Formula  Symmetry  Functional  K_0 [GPa]
NbNiC  P4/mmm  DFT-PBEsol  261
Mn2GeC  P63/mmc, hexagonal  DFT-r2SCAN  167